ordered Sc0.4In0.2Al0.4N [R3m, No. 160], ordered R3m structure with 12% unlike-atom pairs / rev-vdW-DF2 (remark: doubtful: it includes the strain energy of another functional's geometry) / relative energy vs. the R-3m ordering with 0% heteroatomic pairs -9.214 meV per atom